Calculated properties

A Xe atom (no bond to the surface) of reacted XeF2 (split into Xe (with no bond to the surface) and 2 × F (on Ti)) on clean (101) face of TiO₂ in the anatase structure (surface concentration Γ = 0.86 nm⁻²) was studied in HSE06 ΔSCF on r2SCAN+rVV10 geometries (remark: its lab check passed, but had no case like this; other products may be lower), where its Xe 3d5/2 core ionization energy (relative to the vacuum level of the surface with no adsorbate, calibrated using one experimental peak) equals 674.77 eV. Within HSE06, a Sn_{Ga}-V_{Ga} pair in cubic gallium monoarsenide (most favourable atomic arrangement for each defect charge) is found to have a lowest eigenvalue of the elastic dipole tensor in charge state 0 (positive for lattice expansion) of -2.7 eV, a middle principal value of the elastic dipole tensor Pij at q = 0 (positive = expands the crystal) of -1.9 eV and a highest principal component of the elastic dipole tensor, P_max (charge state 0, positive for expansion of the host) of 2.2 eV. An O atom (bonded to 1 In and 3 Ga; 3.48 Å from the defect) at interstitial H (charge +1; as a hydroxyl; nearest metals Ga at 2.3 Å, Ga at 2.5 Å, Ga at 2.6 Å, In at 2.8 Å and In at 2.9 Å) in amorphous oxide of In and Ga in the atomic ratio 1:2 was studied in HSE06 on r2SCAN geometries (remark: such values missed their lab check; a learned potential made the glass), where its NQCC C_Q for ¹⁷O equals -2.18 MHz. Within r2SCAN+rVV10, the ligand transfer F* + Hhfac → hfac* + HF, which hands hfac to a top Ca atom (originally bonded to 7 F) on CaF₂(111) surface (1.52 nm² surface cell) is found to have a ΔZPE of adsorption before reaction of 0.03 eV and a ΔE_ZPE for the reaction, from isolated reactants to isolated products of -0.09 eV. Within HSE06 ΔSCF, an In atom (bonded to 5 O at 1.97 to 2.34 Å; 3.1 Å from the defect's centre; 0.4 Å into the amorphous SiO2 from the interface) at an O vacancy with added H and F (charge +2; 0.3 Å into the amorphous InGaZnO4 from the interface) in a stack of amorphous SiO₂ film on amorphous InGaZnO₄ (remark: atoms' shifts narrowly missed their lab check; one small model of the interface; includes a wider rearrangement of the stack) is found to have an In 3d binding energy shift with respect to the same atom without the defect of 0.85 eV. A Ga atom (with a share of the trapped electrons; neighbours O at 1.83, 1.89 and 1.95 Å; nearest metal Ga at 2.52 Å; 1.42 Å from the defect) at an O vacancy (charge 0; the missing O was bonded to 3 Ga; nearest metals Ga at 1.4 Å, Ga at 1.8 Å, Ga at 2.2 Å, Ga at 2.8 Å and Ga at 3.0 Å) in Ga₂O₃ with an amorphous structure was studied in r2SCAN ΔSCF (remark: not checked against measurements; a learned potential made the glass), where its Ga 2p binding energy relative to the average for gallium in the defect-free film equals -0.22 eV. Within r2SCAN+rVV10//rev-vdW-DF2, CH3CH2O adsorbed on Rh(111) precovered with 1.9 (MeCp) per nm² (1.57 nm² cell) (remark: the same calculation in rev-vdW-DF2 missed its lab check on clean surfaces; the slab's lower magnetic state isn't used; the clean surface's cell may differ in width) is found to have a ΔΔE_ads vs. clean surface (positive = weaker binding) of 0.19 eV. A C atom (in a molecule with no bond to the surface; bonded to N and 2 C; C-N 1.37 Å, C-C 1.40 to 1.41 Å) of intact adsorbed benzotriazole on β-Si3N4(0001) with 6.0 NH2 and 6.0 NH per nm² (coverage 0.67 per nm²) was studied in HSE06 ΔSCF on r2SCAN+rVV10 geometries (remark: not checked against measurements), where its core-level C 1s binding-energy shift (relative to C bonded to N and 2 C in gaseous benzotriazole, 1.38, 1.40 and 1.41 Å from its heavy neighbours) equals -1.56 eV. the second transition state in the aqueous cleavage of the Si-N bond of Si(OSiH3)2(NH2)-NHSiH3 (a cluster model of silicon oxynitride) by H3PO4 with H3O⁺ (3 further explicit waters, etchant at 1 mol/L, its parts already together, associative path; at this point: H transfer) was studied in ωB97M-V/SMD//B3LYP-D4, where its Si–N(leaving group) Wiberg bond index equals 0.63, its net atomic charge of the silicon centre from intrinsic atomic orbitals equals 1.83 e and its IAO atomic charge on the departing N atom equals -1.05 e. An O atom (bonded to 3 Ga; 3.21 Å from the defect) at interstitial H (charge +1; as a hydroxyl; nearest metals Zn at 2.5 Å, Ga at 2.5 Å, Ga at 2.5 Å, Ga at 2.6 Å and Zn at 2.8 Å) in amorphous oxide of Ga and Zn in the atomic ratio 1:1 was studied in r2SCAN (remark: not checked against measurements; a learned potential made the glass; includes a lasting rearrangement of the glass; without the cell's charged background, about 0.2 eV higher per unit of positive charge; with the core hole its sign may differ), where its O 1s binding energy shift without final-state effects, relative to the O average in the defect-free film equals 0.38 eV and its defect-induced initial-state shift in the O 1s binding energy of the same atom equals -0.02 eV. Within ωB97M-V//ωB97X-D3(BJ), the gas-phase abstraction Sc(Me-amd)3 + OH → Sc(CH3NC(CH2)NCH3)(Me-amd)2 + H2O (Me-amd: N,N'-dimethylacetamidinate) is found to have an Eckart transmission coefficient for the highest-energy transition state at 100 °C of 1, an Eckart transmission coefficient for the highest-energy transition state at 200 °C of 1, an Eckart transmission coefficient for the highest-energy transition state at 300 °C of 1 and an Eckart transmission coefficient for the highest-energy transition state at 400 °C of 1. The K_{Bi} defect in rhombohedral bismuth triselenide was studied in r2SCAN+rVV10, where its r_min(K–Se), charge state q = 0 equals 3.10 angstrom, its K off-site displacement, q = 0 equals 0.39 angstrom, its r_min(K–Se), charge state q = -2 equals 3.10 angstrom and its K off-site displacement, q = -2 equals 0.08 angstrom. Within RPBE at r2SCAN's lattice, a Be_{Ga}-S_{N} pair in alpha-gallium mononitride (charge 0, Cs symmetry, local vibrational mode: the 2nd highest of 5, in a phonon gap) (remark: its lab check passed, but had no case like this) is found to have a harmonic frequency of 450 cm^-1. Within PBEsol on r2SCAN geometries, vacancy-mediated K diffusion in pentatitanium trisilicide [P6₃/mcm, no. 193] (at a Ti lattice site with a paired Ti vacancy, rich limits bounded by the pure elements or by spontaneously forming vacancies, no competing compounds included) (remark: the same calculation in r2SCAN missed its lab check; diffusion in real samples may be far faster) is found to have an Ea for diffusion, equilibrium cv, Ti-rich of 5.36 eV and an Ea for diffusion, equilibrium cv, Si-rich of 4.02 eV. HCl adsorbate on RuSi(110) in the CsCl structure, terminated by both Ru and Si, carrying 6.2 preadsorbed P per nm² (surface cell area 0.97 nm²) was studied in rev-vdW-DF2, where its intramolecular Cl–H bond length of the adsorbed species equals 1.31 angstrom. Within HSE06, a Bi_{Si}-Siᵢ pair in diamond cubic elemental silicon (net magnetization 1 μB (q = +2), 0 μB (q = +1), metastable geometry for q = +1) (remark: one charge is never the lowest (negative U); it has rearranged away from the named sites; the pair isn't bound at some charges; such values missed their lab check) is found to have an emission linewidth at 0 K for electron capture by the +2 charge state of 0.11 eV. Within r2SCAN with semicore states, an In atom (bonded to 6 O at 2.10 to 2.43 Å) in amorphous 3:2:1 indium-gallium-zinc oxide (quenched, defect-free, sample ID 6) (remark: such values missed their lab check, which had only other elements; a learned potential made the glass; the sign means little, as η is near 1) is found to have a ¹¹⁵In C_Q of 262 MHz. Within HSE06 on r2SCAN+rVV10 geometries, wurtzite AlN with 8.33% Mg and 8.33% Si on the cation sublattice (+2% biaxially strained (0001) film, disorder represented by a single Al₄₀Mg₄Si₄N₄₈ SQS, concerted polarization flip through the flat-layered hexagonal structure) is found to have a calculated bandgap energy (at the transition state) of 4.49 eV. The Sbᵢ defect in niobium disilicide [P6₂22, no. 180] was studied in PBEsol on r2SCAN geometries (remark: not checked against measurements; it pushes an atom of Si off its site), where its dissolution energy of Sb, referenced to bulk Sb equals 4.45 eV. Within HSE06, fluorine incorporated in place of oxygen in an amorphous oxide of In, Ga and Zn in the atomic ratio 1:1:4 (remark: a learned potential made the glass; not checked against measurements; the sites that gave a value needn't be typical) is found to have a standard deviation over sites of the Fermi level, counted upwards from the conduction band minimum, at which the ion takes two electrons and parts into a neutral O vacancy and a distant ion (charge +1) of 0.20 eV. Within DD-PBE0 on HSE06 geometries, a C_{N}-Mg_{B} pair in cubic boron nitride (charge -1, spin 1/2, about C3v symmetry, nucleus: Mg with 3 N at 1.83 Å and 1 C at 1.88 Å, part of the defect, 1.88 Å from the atom with the most spin) is found to have a magnesium-25 quadrupole coupling constant eQV_zz/h of 12.4 MHz and a site spin magnetisation (Voronoi-cell integration) of 0.091 electrons. Within PBEsol on HSE06 geometries, W on Hf's site next to a vacancy of O in HfZrO4 [Pc] (polar orthorhombic phase, Hf and Zr in alternate (001) planes, charge +1, spin 1/2, on the O site with 2 Hf and 2 Zr at a mean 2.19 Å, about C1 symmetry, nucleus: Zr with 6 O at 2.06 to 2.23 Å, 3.41 Å from the atom with the most spin) is found to have a site spin magnetisation (Voronoi-cell integration) of -0.006 electrons. gaseous GeOI2 (name: diiodooxogermanium) was studied in binary-encounter-Bethe (BEB) theory on Hartree-Fock orbitals with an ωB97M-V threshold (remark: this method missed its lab check), where its peak electron-impact total ionization cross section (TICS) equals 13.6 Å². C substituting for O, with H added, near the a-Al₂O₃/a-InGaZnO₄ interface (in the amorphous InGaZnO₄, 3.5 Å away from interface 2) was studied in TASK (remark: one site in one model; one charge is only metastable; the glass itself may hold the carrier; the passivant doesn't stay bonded at the defect; includes a wider rearrangement of the stack; an unsure charge correction; the same calculation in HSE06 missed its lab check), where its E(+5/+4) − EV, with EV of amorphous InGaZnO₄ equals 3.26 eV.